DFT results

Co7 Rh3 (space group Amm2, #38), (110) facet, t_film = 7.8 Å; r2SCAN meta-GGA; DOS near EF (about ±0.2 eV): 0.778 states/eV per atom; spin polarization around the Fermi energy: -59.00 %; largest local magnetic moment (spin contribution): 2.207 Bohr magnetons
C5 Hf6 O1 (space group C2/m, #12), (010) facet, t_film = 9.8 Å; r2SCAN meta-GGA (remark: doubtful); DOS near EF (about ±0.2 eV): 0.336 states/eV per atom